Ir2CuZn3 (space group Cmmm), on the lattice of Ir2AuZn3 by r2SCAN => softest optical mode frequency at q = 0 (negative if unstable) 46.50 cm⁻¹
HfZrCu4 (space group F-43m) by MACE-MPA-0 (machine-learned potential) => softest optical mode frequency at q = 0 (negative if unstable) 62.29 cm⁻¹
Ta2Ti2MoP5 (space group P-6m2) by PET-OMat-S (machine-learned potential) => softest optical mode frequency at q = 0 (negative if unstable) 77.01 cm⁻¹
In2Al2As3Bi (space group Amm2) by r2SCAN => softest optical mode frequency at q = 0 (negative if unstable) 26.43 cm⁻¹, Tr(κ_L)/3 at room temperature 10.97 W/(m K), average κ_L at room temperature (isotopically pure) 10.98 W/(m K)